We ran DFT-r2SCAN on SeO₂ (P4₂/mbc, no. 135) and found that its a-axis length is 8.452 angstrom and its c is 5.096 angstrom. As measured, it has a = 8.37, c = 5.062 Å (tetragonal).